Computed values

Al vacancy (V(Al)) diffusion in gallium aluminum nitride (GaAl7N8) [Cm] (ion charge: 3, path: the easiest that leads in all three directions) was studied in r2SCAN on a learned potential's paths, where its migration barrier Em for 3D percolation equals 2.48 eV.

Within r2SCAN+rVV10, indium selenide (InSe) [C2/m] is found to have a layer thickness z_max − z_min from atomic coordinates of 3.38 Å, a bulk layer spacing d of 5.19 Å and a shortest interlayer contact distance d_min of 3.44 Å.

Within DFT-r2SCAN, the (001) surface of Rb2Gd4Cu4S9 [C2/m] (ending in RbCuS over S, from the bulk band edges) is found to have an electron affinity (EA) of 3.0 eV.

Within DFT-r2SCAN, the (02-21) surface of gamma2-Cr5Al8 (outermost layer Al, subsurface 2 Cr and, on the other side, outermost layer Cr, subsurface CrAl2) is found to have an average surface formation energy of 1.62 J/m² and an average of the principal surface stresses (mean of both faces, tension positive) of 0.9 N/m.